Crystal	Space group	System	Method	E_vac − E_F [eV]
Co2ZrSi2	I4/mmm	(100) surface, 7.4 Å film	PBEsol	4.59
NbTiN2(001) surface	I41/amd, No. 141	d_slab = 4.3 Å	PBEsol	2.96
VWCN	R3m	(11-20) surface, 4.6 Å film	PBEsol	4.74
gamma′-Co3Nb(111) surface	-	d_slab = 4.1 Å	PBEsol	4.77
Nb2CN(10-10) surface	R-3m, No. 166	d_slab = 5.4 Å	r2SCAN	4.20
ordered BaGe0.5Si0.5(010) surface	Amm2, No. 38	d_slab = 7.5 Å	PBEsol	3.11
In	-	film, in (110) orientation,, thickness of about 13 Å, with substitution of the outermost In by Ta	r2SCAN	4.72
Ga3P2Sb	Imm2	(010) surface, 6.1 Å film	RPBE	4.41